First-principles data

Ba2US6 (P42/nmc) was studied in r2SCAN+rVV10, where its electron DOS mass mde equals 5.4 m₀, its conduction band effective density of states Nc at 300 K equals 3.1e+20 cm⁻³, its splitting between the lowest CB and the next like-spin CB equals 0.00 eV, its energy separation to the opposite-spin conduction band minimum equals 0.13 eV, its mh equals 2.8 m₀ and its effective hole mass for density of states calculations equals 2.6 m₀.
LiPbI₃ (P2₁/m, #11) was studied in r2SCAN+rVV10, where its electron DOS mass mde equals 0.75 m₀, its conduction band effective density of states Nc at 300 K equals 1.6e+19 cm⁻³, its energy separation to the next conduction band equals 0.10 eV, its mh equals 1.4 m₀, its effective hole mass for density of states calculations equals 3.8 m₀ and its Nv at 300 K equals 1.9e+20 cm⁻³.
Within r2SCAN+U+rVV10, Cs₂CrCl₄F₂ (C2/m, #12) is found to have an electron DOS mass mde of 5.3 m₀, a conduction band effective density of states Nc at 300 K of 3.1e+20 cm⁻³, a splitting between the lowest CB and the next like-spin CB of 1.75 eV, an energy separation to the opposite-spin conduction band minimum of 1.71 eV, a mh of 3.6 m₀ and an effective hole mass for density of states calculations of 4.4 m₀.
Within r²SCAN, Sr₂LaF₇ (R3m, #160) is found to have an electron DOS mass mde of 24 m₀, a conduction band effective density of states Nc at 300 K of 2.9e+21 cm⁻³, an energy separation to the next conduction band of 0.00 eV, an effective hole mass for density of states calculations of 30 m₀, a Nv at 300 K of 4.2e+21 cm⁻³ and an energy spacing of the two uppermost valence bands of 0.24 eV.
KMg₂MoF₈ (C2/m, #12) was studied in r2SCAN+U, where its electron DOS mass mde equals 0.37 m₀, its conduction band effective density of states Nc at 300 K equals 5.7e+18 cm⁻³, its splitting between the lowest CB and the next like-spin CB equals 0.63 eV, its energy separation to the opposite-spin conduction band minimum equals 0.12 eV, its effective hole mass for density of states calculations equals 28 m₀ and its Nv at 300 K equals 3.7e+21 cm⁻³.
Within r²SCAN, KCu(SO4)2 (C2/m) is found to have an electron DOS mass mde of 13 m₀, a conduction band effective density of states Nc at 300 K of 1.1e+21 cm⁻³, a mh of 3.0 m₀, an effective hole mass for density of states calculations of 10 m₀, a Nv at 300 K of 8.1e+20 cm⁻³ and an energy spacing of the two uppermost valence bands of 0.22 eV.
CuGaOS (P2₁/c, #14) was studied in r²SCAN, where its electron DOS mass mde equals 0.18 m₀, its conduction band effective density of states Nc at 300 K equals 1.9e+18 cm⁻³, its energy separation to the next conduction band equals 2.46 eV, its mh equals 1.8 m₀, its effective hole mass for density of states calculations equals 4.4 m₀ and its Nv at 300 K equals 2.3e+20 cm⁻³.
C₅H₅ClCuN₂O₃ (C2/c, #15) was studied in r2SCAN+rVV10, where its electron DOS mass mde equals 15 m₀, its conduction band effective density of states Nc at 300 K equals 1.4e+21 cm⁻³, its splitting between the lowest CB and the next like-spin CB equals 0.00 eV, its mh equals 21 m₀, its effective hole mass for density of states calculations equals 11 m₀ and its Nv at 300 K equals 9.1e+20 cm⁻³.
Within r2SCAN+U, BaCo2V2O8 (I41/acd) is found to have an electron DOS mass mde of 7.4 m₀, a conduction band effective density of states Nc at 300 K of 5.1e+20 cm⁻³, a splitting between the lowest CB and the next like-spin CB of 0.00 eV, a mh of 13 m₀, an effective hole mass for density of states calculations of 13 m₀ and a Nv at 300 K of 1.2e+21 cm⁻³.
C₁₁H₁₄N₂O₄S (P2₁, #4) was studied in r2SCAN+rVV10, where its electron DOS mass mde equals 4.8 m₀, its conduction band effective density of states Nc at 300 K equals 2.6e+20 cm⁻³, its energy separation to the next conduction band equals 0.00 eV, its mh equals 5.6 m₀, its effective hole mass for density of states calculations equals 4.8 m₀ and its Nv at 300 K equals 2.6e+20 cm⁻³.
Li₂AgP₄O₁₂ (P-1, #2) was studied in r²SCAN, where its electron DOS mass mde equals 17 m₀, its conduction band effective density of states Nc at 300 K equals 1.7e+21 cm⁻³, its splitting between the lowest CB and the next like-spin CB equals 3.89 eV, its mh equals 42 m₀, its effective hole mass for density of states calculations equals 14 m₀ and its Nv at 300 K equals 1.3e+21 cm⁻³.
delta-CsSnI₃ was studied in r2SCAN+rVV10, where its electron DOS mass mde equals 1.9 m₀, its conduction band effective density of states Nc at 300 K equals 6.8e+19 cm⁻³, its energy separation to the next conduction band equals 0.00 eV, its mh equals 1.1 m₀, its effective hole mass for density of states calculations equals 1.7 m₀ and its Nv at 300 K equals 5.7e+19 cm⁻³.
BaY₃F₁₁ (P-1, #2) was studied in r²SCAN, where its electron DOS mass mde equals 6.4 m₀, its conduction band effective density of states Nc at 300 K equals 4.1e+20 cm⁻³, its energy separation to the next conduction band equals 0.00 eV, its effective hole mass for density of states calculations equals 21 m₀, its Nv at 300 K equals 2.3e+21 cm⁻³ and its energy spacing of the two uppermost valence bands equals 0.00 eV.
LiB₂N₂H₁₁ (P2₁/c, #14) was studied in r2SCAN+rVV10, where its electron DOS mass mde equals 2.3 m₀, its conduction band effective density of states Nc at 300 K equals 8.7e+19 cm⁻³, its energy separation to the next conduction band equals 0.04 eV, its mh equals 4.0 m₀, its effective hole mass for density of states calculations equals 7.5 m₀ and its Nv at 300 K equals 5.1e+20 cm⁻³.
Rb₃Ce₂YS₆ (C2/m, #12) was studied in r2SCAN+rVV10, where its electron DOS mass mde equals 1.3 m₀, its conduction band effective density of states Nc at 300 K equals 3.6e+19 cm⁻³, its splitting between the lowest CB and the next like-spin CB equals 0.08 eV, its energy separation to the opposite-spin conduction band minimum equals 0.11 eV, its effective hole mass for density of states calculations equals 14 m₀ and its Nv at 300 K equals 1.3e+21 cm⁻³.
Cu₃VTeS₃ (R3m, #160) was studied in r²SCAN, where its electron DOS mass mde equals 4.4 m₀, its conduction band effective density of states Nc at 300 K equals 2.4e+20 cm⁻³, its energy separation to the next conduction band equals 0.00 eV, its mh equals 0.74 m₀, its effective hole mass for density of states calculations equals 1.1 m₀ and its Nv at 300 K equals 2.9e+19 cm⁻³.